{"compound": "Sn-substituted Pca2₁ Hf₀.₅Zr₀.₅O₂, 12.5% of cation sites", "system": "σ = 0, Hf₁₄Zr₁₄Sn₄O₆₄ SQS (one configuration), homogeneous P reversal through P4_2/nmc", "method": "HSE06 on r2SCAN+rVV10 geometries", "remark": "not checked against measurements; the tetragonal structure is no minimum here, so the path may pass by others", "ferroelectric switching energy barrier [meV per formula unit]": 55.0}
{"compound": "gas-phase dissociation toluene⁺ → CH2Ph⁺ + H", "method": "ωB97M-V//ωB97X-D3(BJ)", "remark": "not checked against measurements", "dissociation energy (T = 0 K) [eV]": 2.37}
{"compound": "the transition state of the gas-phase ligand exchange MoF5 + Si2H6 → MoHF4 + SiH3SiH2F", "system": "doublet path", "method": "ωB97X-V", "forming Si–F bond length [angstrom]": 1.94, "Si–F Mayer bond order (forming bond)": 0.47}
{"compound": "gas-phase dissociation B(tBu)Cl2 → BCl2 + tBu", "method": "PBE0-D3(BJ)//ωB97X-D3(BJ)", "remark": "not checked against measurements", "BDE at 0 K [eV]": 3.90}
{"compound": "amorphous Ga-Zn oxide (Ga:Zn = 5:1)", "system": "Ga atom (with a share of the trapped electrons; neighbours O at 1.88, 1.90 and 1.91 Å; nearest metal Ga at 2.44 Å; 1.65 Å from the defect) at an O vacancy (charge 0; the missing O was bonded to 3 Ga; nearest metals Ga at 1.5 Å, Ga at 1.6 Å, Ga at 2.2 Å, Ga at 3.4 Å and Ga at 3.7 Å)", "method": "LAK ΔSCF on r2SCAN geometries", "remark": "not checked against measurements; a learned potential made the glass", "E_B(Ga 2p) − ⟨E_B(Ga 2p, defect-free film)⟩ [eV]": -0.29}
{"compound": "4H-SiC", "space_group": "P63mc", "system": "Hf on Si's site, 4H polytype, quasi-cubic (k) Si site, neutral, 1e20 defects/cm³, averaged over directions", "method": "HSE06 (partly with r2SCAN force constants) + T-matrix and Boltzmann transport", "remark": "the same calculation in r2SCAN missed its lab check; from a small supercell, whose images affect the defect strongly", "lattice thermal conductivity κ_L at 200 K [W m⁻¹ K⁻¹]": 184, "lattice thermal conductivity κ_L at 400 K [W m⁻¹ K⁻¹]": 114, "lattice thermal conductivity κ_L at 600 K [W m⁻¹ K⁻¹]": 84.4}
{"compound": "a free-standing (112) film of 6 cation layers cut from anatase (I41/amd) TiO2", "system": "with 1 HCl taken up on each face per 29 Å² cell", "method": "HSE06 on r2SCAN+rVV10 geometries", "remark": "this method missed its lab check; sensitive to the arrangement of H; the k-mesh can miss a band edge", "mean bulk-based ionization potential (IP) of the top and bottom surfaces [eV]": 9.52}
{"compound": "NH₂/H-terminated Si(100)-(2×1) (one of each per dimer, all NH₂ on one side of the row)", "system": "etch step (*Si)2(*SiH)Si(NH2) + H2O(g) → (*Si)2(*SiH)Si(OH) + NH3(g) (H2O replacing NH2), supercell cross-section 1.18 nm²", "method": "RPBE//r2SCAN+rVV10", "remark": "not checked against measurements", "pre-reaction adsorption energy (negative = favorable) [eV]": -0.19, "overall reaction energy (isolated reactants to isolated products) [eV]": -0.45, "energy of the adsorbed products relative to the separated reactants [eV]": -0.12, "E_des of the gaseous product [eV]": -0.33}
{"compound": "RuTiP", "space_group": "#189", "system": "relaxed using the r2SCAN functional", "method": "LAK", "Fermi velocity averaged over the Fermi surface [×10⁵ m/s]": 2.19}
{"compound": "tetragonal (P42/nmc) HfO2 with Lu on 6.25% of the cation sites and Nb on 6.25% of the cation sites", "system": "stress-free, one quasi-random Hf28Lu2Nb2O64 cell", "method": "r2SCAN+rVV10", "remark": "not checked against measurements; the tetragonal cell is distorted, and is tetragonal only on average; the cell is held, and may deform if free", "mean electronic dielectric constant": 4.80}
{"compound": "NiSi", "space_group": "#62", "system": "nickel-on-silicon-site plus silicon monovacancy pair", "method": "RPBE", "remark": "the same calculation in r2SCAN missed its lab check on diffusion in compounds; its lowest form is Ni vacancy plus 2 × Ni on Si's site", "migration energy along the b axis [eV]": 0.58, "activation energy Q for diffusion ∥ b, defect formation energy plus migration barrier, stoichiometric compound at 300 °C [eV]": 3.49, "E_sp − E_unrec (∥ b), saddle point minus unreconstructed defect [eV]": 0.51}
{"compound": "monoclinic HfO2", "space_group": "P21/c", "system": "Li on Hf's site, net spin 0 μB at charge -1 and 1 μB at charge -2, in a metastable form at charge -2", "method": "HISS", "remark": "one charge is never the lowest (negative U); one vibration describes it poorly; the host also self-traps holes; from an extrapolated curve; such barriers missed their lab check, and real ones can be far lower", "Marcus barrier for hole capture in charge state -2 [eV]": 0.16}
{"compound": "AlN", "system": "Cr diffusing interstitially, path: the lowest for long-range travel within one plane, charge +3", "method": "HSE06", "remark": "a rival form or path lies close; the supercell may bias an open shell's anisotropy; not checked against measurements", "lowest principal component of the activation elastic dipole tensor, transition state minus the orientation average of the ground state (positive if the crystal expands) [eV]": -2.8, "intermediate principal value of the saddle-point elastic dipole tensor relative to the orientation-averaged ground state (positive = expansive) [eV]": 7.7, "largest eigenvalue of ΔP_ij = P_ij(saddle) − ⟨P_ij(ground state)⟩ averaged over orientations (positive for lattice expansion) [eV]": 10.4}
{"compound": "B at the Σ3 (111)[1-10] STGB in bcc Mo", "system": "interstitial, 2.91 solute atoms/nm²", "method": "LAK + Landauer transport", "remark": "the same calculation in r2SCAN missed its lab check on pure metals' clean boundaries", "Δγ_GB (specific resistance change from the clean GB) [fΩ m²]": 0.015, "areal resistance [fΩ m²]": 0.819, "mean reflection coefficient for electrons [%]": 48.8, "area-normalized Landauer conductance [×10¹⁵ S/m²]": 0.5957}
{"compound": "5-layer stack of WS2 in AbA CaC AbA BcB CbC stacking", "system": "stacking notation starts at the bottom, capitals mark anions", "method": "LDA", "remark": "not checked against measurements; the LDA lacks long-range dispersion", "interlayer binding energy per van der Waals gap [meV Å⁻²]": 12.24}
{"compound": "polar orthorhombic (Pca21) HfO₂ with B on 12.5% of the cation sites and compensating vacancies on 3.12% of the O sites", "system": "unstressed, disorder represented by a single Hf₂₈B₄O₆₂ quasirandom cell", "method": "r2SCAN+rVV10", "remark": "not checked against measurements", "cell parameter a [angstrom]": 5.213, "b lattice parameter [angstrom]": 5.075, "c [angstrom]": 4.991}
{"compound": "bixbyite-structure In₂O₃(111) surface hydroxylated with 3.4 bridge-bonded OH per nm²", "system": "reaction OH* + MeSO3H → O3SMe* + H2O (surface group's replacement), periodic surface cell, 1.78 nm²", "method": "RPBE//r2SCAN+rVV10", "remark": "not checked against measurements; the product isn't quite the equation's", "reaction energy ΔE, separated reactants → separated products [eV]": -0.56, "reaction energy ΔE, separated reactants → adsorbed products (before desorption) [eV]": -0.99, "desorption energy of the volatile product [eV]": 0.43}
{"compound": "TiZrPb₂O₆", "space_group": "#160", "system": "Moᵢ defect", "method": "r2SCAN with HSE06 band edges", "remark": "a lower state may be missing; a charge may not be stable; such peaks were too low in GaN", "free-to-bound emission peak (radiative hole capture, initial q = +3) [eV]": 0.94}
{"compound": "monoclinic ZrO₂", "system": "Mnᵢ defect, at the lowest point of the migration energy curve", "method": "HSE06", "remark": "a rival form or path lies close; the supercell may bias an open shell's anisotropy; not checked against measurements", "lowest principal value of the defect elastic dipole, q = +3, Fermi energy at the valence-band maximum (expansion positive) [eV]": 1.3, "middle eigenvalue of the elastic dipole tensor, charge state +3, E_F at the valence band maximum (positive for lattice expansion) [eV]": 14.8, "maximum eigenvalue of the elastic dipole tensor P_ij for q = +3 and E_F = E_VBM (positive = expansive) [eV]": 19.7}
{"compound": "GaN(0001) with a mixed termination of 75% Ga–OH and 25% Ga–H₂O", "system": "etch step *Ga + *OH + HCl(g) → *Ga-Cl + H2O(g) (HCl turning OH into H2O), 1.05 nm^2 surface supercell", "method": "RPBE//r2SCAN+rVV10", "remark": "not checked against measurements; other bonds change too; the polar slab has an unscreened field; the surface is metastable, as it has a lower form", "overall reaction energy, separated reactants to separated products [eV]": -0.07, "reaction energy before product desorption, relative to the separated reactants [eV]": 0.31}
{"compound": "Nb3Si2", "space_group": "P4/mbm", "system": "r2SCAN structure", "method": "r2SCAN + Boltzmann transport with a constant relaxation time", "remark": "this method missed its lab check on Hall coefficients for a constant mean free path", "weak-field ordinary Hall coefficient at 295 K with the magnetic field along the a axis [×10⁻¹⁰ m³/C]": -4.23, "low-field ordinary Hall coeff. (295 K, B ∥ c, n-type negative) [×10⁻¹⁰ m³/C]": -5.63, "295 K ordinary Hall coeff. (low field, avg. over directions, − for electrons, + for holes) [×10⁻¹⁰ m³/C]": -4.69}
{"compound": "amorphous InGaZnO_x (In/Ga/Zn molar ratio 1/1/4)", "system": "O atom (bonded to 1 In and 3 Zn; 3.02 Å from the defect) at an O vacancy (charge 0; the missing O was bonded to 2 In and 2 Zn; nearest metals In at 1.8 Å, In at 2.2 Å, Zn at 2.4 Å, Zn at 3.0 Å and Zn at 3.4 Å)", "method": "HSE06 on r2SCAN geometries", "remark": "such values missed their lab check; a learned potential made the glass; it may ionize in a larger cell", "oxygen-17 quadrupolar coupling C_Q [MHz]": 2.47}
{"compound": "bare W(110) slab", "system": "surface W atom (bonded to 10 W, and to 2 C and Ru of the adsorbate; level with the adsorbate-free surface's top heavy atom) beside reacted tricarbonyl(2,3-dimethylbutadiene)ruthenium (split into C8H10O2Ru (on W) and CO (on W)), adsorption density 0.88 nm⁻²", "method": "r2SCAN on r2SCAN+rVV10 geometries", "remark": "other products may be lower", "Bader charge on W in the ground state [e]": 0.47, "Bader atomic charge q(W) in the core-hole final state, hole charge counted [e]": -0.13}
{"compound": "a-InGaZnO₄ obtained at a quenching rate of 3 K ps⁻¹", "system": "O atom (bonded to 1 In, 1 Ga and 1 Zn; 3.04 Å from the defect) at an O vacancy (charge 0; the missing O was bonded to 2 Ga and 1 Zn; nearest metals Ga at 1.4 Å, Zn at 1.4 Å, Ga at 2.1 Å, Zn at 3.5 Å and Zn at 3.6 Å)", "method": "r²SCAN", "remark": "not checked against measurements; a learned potential made the glass; with the core hole its sign may differ", "ΔE_B(O 1s, initial state) with respect to the pristine-film O average [eV]": -0.56, "ΔE_B(O 1s, initial state) with respect to the same site in the defect-free cell [eV]": -0.33}